DFT results

A surface Rh atom (bonded to 9 Rh, and to Cl of the adsorbate; level with the adsorbate-free surface's top heavy atom; one of 6 alike) beside reacted Si2Cl6 (split into 2 × Cl2Si (on Rh) and 2 × Cl (on Rh)) on adsorbate-free Rh(111) (coverage 1.01 per nm²) was studied in r2SCAN+rVV10 (remark: other products may be lower), where its d<sub>min</sub>(Rh–Rh) equals 2.65 Å, its largest bonded Rh–Rh distance equals 2.71 Å and its substrate–adsorbate bond distance d(Rh–Cl) equals 2.45 Å.